First-principles data

We ran RPBE on r2SCAN geometries on substitutional manganese on the aluminum site in AlTiN2 [I41/amd, no. 141] (chemically ordered alloy) (remark: not checked against measurements) and found that its heat of solution of manganese (references: bulk Mn and bulk Al) is 1.51 eV.
When interstitial In in low-density vitreous SiO2 (defect charge 0, energetically preferred site of each cell, arithmetic mean over cells) is calculated with DD-PBE0 on r2SCAN geometries (remark: not checked against measurements; the glass is a bond-switching model), the dissolution energy with respect to a free In atom is -0.03 eV.
When interstitial Cu in low-density vitreous SiO2 (q = -1, midgap Fermi level, mean over the most stable site in each supercell) is calculated with PBEsol on r2SCAN geometries (remark: not checked against measurements; the glass is a bond-switching model), the E_sol vs. bulk Cu is 4.36 eV and the dissolution energy with respect to a free Cu atom is 0.28 eV.
We ran PBEsol on r2SCAN geometries on In interstitial in a-Ru50Ta50 (seeded in the largest open-volume sites and relaxed, site-averaged) (remark: not checked against measurements; a learned potential made the glass) and found that its E_sol vs. bulk In is 0.99 eV.
We ran PBEsol on r2SCAN geometries on substitutional nickel on the silicon site in WSi2 (tungsten disilicide) [I4/mmm, no. 139] (remark: not checked against measurements; may not be converged with the cell's size) and found that its heat of solution of nickel (references: bulk Ni and bulk Si) is 1.22 eV.
We ran PBE0-D3(BJ) on r2SCAN+rVV10 geometries on one Cl2 molecule in methylated silica glass (SiCOH) with three Si atoms per methyl group (simulation cell Si30C10O55H30) (deepest energy well in a single cell, centered 2.39 Å from the closest atom of the undisturbed matrix, with a closest contact of 2.69 Å between Cl and H) (remark: not checked against measurements; the glass is a bond-switching model) and found that its solution energy (relative to the free gas, negative if bound) is -0.47 eV.
When interstitial B in W [Im-3m] (most stable site, B next to 6 W, B taken from α-rhombohedral B) is calculated with r2SCAN+rVV10 on rescaled r2SCAN geometries (remark: the same calculation in r2SCAN missed its lab check on heats of solution), the heat of solution without zero-point correction is 2.28 eV.
When one NH3 molecule in SiCO glass without hydrogen (carbon content 9 at.%, represented by Si42C10O64) (deepest energy well in a single cell, centered 2.31 Å from the closest atom of the undisturbed matrix, with a closest contact of 2.00 Å between N and Si) is calculated with PBE0-D3(BJ) on r2SCAN+rVV10 geometries (remark: not checked against measurements; the glass is a bond-switching model; for the intact gas, which may also react with the glass), the solution energy (relative to the free gas, negative if bound) is -1.06 eV.
We ran optB86b-vdW on r2SCAN geometries on Zr on Cu's site in CuAl2 [I4/mcm] (remark: not checked against measurements) and found that its heat of solution of zirconium (references: bulk Zr and bulk Cu) is 1.54 eV.
When Ta on Ti's site in Ti2N [P42/mnm] (rich limits set by the pure elements or spontaneous vacancies, ignoring other compounds) is calculated with optB86b-vdW on r2SCAN geometries (remark: not checked against measurements), the E_sol(Ta), Ti-rich, μ_Ta = E_bulk(Ta) is 0.67 eV and the E_sol(Ta), N-rich, μ_Ta = E_bulk(Ta) is -1.51 eV.
We ran RPBE on r2SCAN geometries on Ir interstitial in a-Ru50Ta50 (seeded in the largest open-volume sites and relaxed, site-averaged) (remark: not checked against measurements; a learned potential made the glass) and found that its E_sol vs. bulk Ir is -0.20 eV and its solution energy at the saddle point of the lowest-barrier hop, relative to bulk Ir is 0.75 eV.
When H bound to the Al vacancy in AlSc [Pm-3m, no. 221] (H adjacent to 1 Al and 4 Sc, including the cost of creating the Al vacancy, relative to gas-phase H2 and pure aluminum) is calculated with r2SCAN+rVV10 on rescaled r2SCAN geometries (remark: not checked against measurements), the heat of solution without zero-point correction is 1.03 eV and the solution energy including r2SCAN zero-point energy is 1.05 eV.